First-principles data

[HSE06 hybrid DFT] RbKC2 in Pmmn: calculated Eg = 4.9 eV